Formula; Space group; Theory; Remark; E_mix (ref. Fe₃Pt₂Ni₂ and Fe₃Pd₂Ni₂, both C2/m) [meV atom⁻¹]
Fe3PdPtNi2; P-1; HSE03; doubtful: it includes the strain energy of another functional's geometry; -2.585